Calculated properties

* adsorbate-free Mo (110) facet, surface Mo atom (bonded to H and 10 Mo; level with the adsorbate-free surface's top heavy atom; one of 2 alike) beside the adsorbed product of the step C5H5* → C5H4* + H* (earlier: Cp is adsorbed alone), coverage 0.89 per nm²: r2SCAN+rVV10 (remark: the product may have lower forms) bonded Mo–H distance 1.92 Å, minimum Mo–Mo bond length 2.63 Å, maximum bond distance r$_{max}$(Mo–Mo) 3.17 Å